First-principles data

Rh<sub>6</sub>Al<sub>2</sub>B (111) surface (Fm-3m), 18.0 Å thick film by r2SCAN+SOC -> surface energy γ 1.99 J/m2
CoPt<sub>2</sub> (100) surface (I4/mmm), 5.4 Å thick film by EAM (force field) -> surface energy γ 2.52 J/m2
MgZn<sub>2</sub>WN<sub>4</sub> (100) surface (I-42m), 11.7 Å thick film by PET-OMat-S (machine-learned potential) -> surface energy γ 2.04 J/m2
Fe<sub>3</sub>Ga<sub>2</sub> (11-20) surface (R-3m), 4.0 Å thick film by PBEsol -> surface energy γ 1.91 J/m2
HfCoGe (Pnma), (001) surface, 3.6 Å film by PBEsol -> surface energy γ 2.38 J/m2
Ta<sub>3</sub>Nb<sub>8</sub> (001) surface (C2/m), 18.6 Å thick film by SOGGA (remark: doubtful: it includes the strain energy of another functional's geometry) -> surface energy γ 2.88 J/m2
La3Pt2Ge4 (C2/m), (010) surface, 8.7 Å film by r2SCAN -> surface energy γ 1.21 J/m2
Nb<sub>2</sub>MnPd (110) surface (P4/mmm), 4.1 Å thick film by HSE03 (remark: doubtful: it includes the strain energy of another functional's geometry) -> surface energy γ 2.29 J/m2